YAg3B [Pm-3m, cubic] was studied in GGA-PBE, where its mean density of states in a window of roughly ±0.2 eV centred on E_F equals 0.410 states/eV per atom.

CaSn2ZnSe4 [P4mm, tetragonal] (at 1 GPa) was studied in DFT-LDA, where its mean density of states in a window of roughly ±0.2 eV centred on E_F equals 0.220 states/eV per atom.